Computed values

Measurements on SiO2 (quartz, P3121) find a mean surface energy of 0.78 J/m² (powder). We ran PBE on a (0001)-oriented surface of low quartz (SiO2) (9.1-Å-thick slab) (remark: doubtful: it includes the strain energy of another functional's geometry) and found that its specific surface energy is 2.2 J/m2. When a (0 0 1)-oriented rock-salt CdSe surface (17.2-Å-thick slab) is calculated with PW91 (remark: doubtful: it includes the strain energy of another functional's geometry), the specific surface energy is 0.2 J/m2. When a (10-11)-oriented Mo2N surface (space group R-3m, No. 166) (12.3-Å-thick slab) is calculated with rVV10 (remark: doubtful: it includes the strain energy of another functional's geometry), the specific surface energy is 2.6 J/m2. We ran PBE on the (10-10) surface of RhB (space group P63/mmc) (11.6 Å film) (remark: doubtful: it includes the strain energy of another functional's geometry) and found that its specific surface energy is 2.3 J/m2. When a (1 0 1)-oriented WPt surface (space group P4/mmm, No. 123) (11.4-Å-thick slab) is calculated with PBEsol (remark: doubtful: it includes the strain energy of another functional's geometry), the specific surface energy is 2.6 J/m2. When the (010) surface of TaNbP2 (space group Pc) (18.7 Å film) is calculated with r2SCAN, the specific surface energy is 2.3 J/m2. When a (10-10)-oriented InGaS3 surface (space group R32, No. 155) (3.7-Å-thick slab) is calculated with PBE, the specific surface energy is 0.0 J/m2. We ran LDA on a (11-20)-oriented RuIrCo surface (space group P3m1, No. 156) (3.9-Å-thick slab) and found that its specific surface energy is 3.3 J/m2. When a (1 0 0)-oriented InGa2P2As surface (space group Imm2, No. 44) (8.1-Å-thick slab) is calculated with PBE, the specific surface energy is 0.6 J/m2. We ran PBE on the (11-20) surface of Mg3O2Se (space group P-3m1) (8.3 Å film) and found that its specific surface energy is 0.5 J/m2. We ran MACE-MPA-0+D3(BJ) (machine-learned potential) on the (110) surface of NaSbO2 (space group C2/c) (9.2 Å film) and found that its specific surface energy is 0.6 J/m2. When a (1 1 0)-oriented CoAgAl2 surface (space group P4/mmm, No. 123) (6.0-Å-thick slab) is calculated with PBEsol, the specific surface energy is 1.7 J/m2. When a (11-20)-oriented ThAg2 surface (space group P6/mmm, No. 191) (12.0-Å-thick slab) is calculated with r2SCAN, the specific surface energy is 1.4 J/m2. We ran r2SCAN+rVV10 on a (0 1 0)-oriented Cd2HgSTe2 surface (space group Imm2, No. 44) (6.7-Å-thick slab) (remark: doubtful: it includes the strain energy of another functional's geometry) and found that its specific surface energy is 0.4 J/m2. We ran PBE on the (0001) surface of TaMo4 (space group R-3m) (4.6 Å film) (remark: doubtful: it includes the strain energy of another functional's geometry) and found that its specific surface energy is 2.9 J/m2. We ran rSCAN on a (1 0 0)-oriented o-HfO2 surface (space group Pca21, No. 29) (10.4-Å-thick slab) (remark: doubtful: it includes the strain energy of another functional's geometry) and found that its specific surface energy is 1.6 J/m2. When a (11-20)-oriented Ga2AlN3 surface (space group P3m1, No. 156) (7.9-Å-thick slab) is calculated with SevenNet-0+D3(BJ) (machine-learned potential), the specific surface energy is 2.2 J/m2. We ran PBE+D3 on a (1 1 0)-oriented chalcopyrite ZnGeP2 surface (7.8-Å-thick slab) (remark: doubtful: it includes the strain energy of another functional's geometry) and found that its specific surface energy is 1.0 J/m2. We ran SevenNet-0+D3(BJ) (machine-learned potential) on the (111) surface of Mg2OsH6 (space group Fm-3m) (11.5 Å film) and found that its specific surface energy is 0.7 J/m2. We ran PBE on a (1 1 0)-oriented Ti3Co2NiSi3 surface (space group Amm2, No. 38) (5.2-Å-thick slab) (remark: doubtful: it includes the strain energy of another functional's geometry) and found that its specific surface energy is 2.6 J/m2. We ran PBE on the (11-20) surface of ZnPtAs2 (space group R3m) (8.0 Å film) (remark: doubtful: it includes the strain energy of another functional's geometry) and found that its specific surface energy is 0.0 J/m2. When a (0 0 1)-oriented B20 RuSi surface (16.6-Å-thick slab) is calculated with r2SCAN, the specific surface energy is 2.3 J/m2. We ran PBEsol on a (11-20)-oriented ordered PbTe0.5S0.5 surface (space group R-3m, No. 166) (8.7-Å-thick slab) and found that its specific surface energy is 0.3 J/m2. When a (11-20)-oriented Ga2NP surface (space group R3m, No. 160) (7.1-Å-thick slab) is calculated with PET-OMat-S (machine-learned potential), the specific surface energy is 0.5 J/m2.